Within HSE06, Cd3ZnS3Te (Pm) (-0.5% biaxial strain in the (010) plane) is found to have a maximum distance from S to its first-shell neighbors of 2.564 Å and a lattice strain perpendicular to the (010) planes of 0.492 %. Within PBEsol, CsVS2 (C2/c) (uniaxially strained by -3% along [010]) is found to have a maximum distance from S to its first-shell neighbors of 2.223 Å and a mean ε_trans of 0.767 %. ordered ZnS0.25Se0.75 (Cm) ((001) biaxial strain, ε = -1%) was studied in r2SCAN, where its maximum distance from S to its first-shell neighbors equals 2.361 Å and its lattice strain perpendicular to the (001) planes equals 0.981 %. C3S2 (Cmce) (at 2 gigapascals) was studied in HSE06+D3, where its maximum distance from S to its first-shell neighbors equals 1.540 Å and its relative change in volume ΔV/V_0 equals -19.65 %. Within HSE06+D3, AuPS2 (Cm) (uniaxially strained by +1.6% along [001]) is found to have a maximum distance from S to its first-shell neighbors of 2.103 Å and a mean ε_trans of -0.462 %. ordered Rb0.5Cs0.25K0.25AgS (C2/m) ((100) biaxial strain, ε = -1%) was studied in HSE06, where its maximum distance from S to its first-shell neighbors equals 2.534 Å and its lattice strain perpendicular to the (100) planes equals 0.659 %. Within HSE06, CsPSSe2 (Immm) is found to have a maximum distance from S to its first-shell neighbors of 2.141 Å. Within r2SCAN+D3(BJ), Ga2Se2S (Cm) ((100) biaxial strain, ε = -1.5%) is found to have a maximum distance from S to its first-shell neighbors of 2.573 Å and a lattice strain perpendicular to the (100) planes of 1.030 %. Within HSE06+D3, S (Cmcm) (at 6 GPa) is found to have a maximum distance from S to its first-shell neighbors of 1.851 Å and a relative change in volume ΔV/V_0 of -24.74 %. Within HSE06, Cs2Cd2SSe2 (C2/m) ((100) biaxial strain, ε = +1%) is found to have a maximum distance from S to its first-shell neighbors of 2.490 Å and a lattice strain perpendicular to the (100) planes of -0.791 %. Within r2SCAN+D3(BJ), InGaS3 (Cmc21) is found to have a maximum distance from S to its first-shell neighbors of 2.675 Å. Cd3ZnTe3S (Pmm2) (+2% uniaxial strain along [001]) was studied in HSE06, where its maximum distance from S to its first-shell neighbors equals 2.578 Å and its mean ε_trans equals -0.759 %.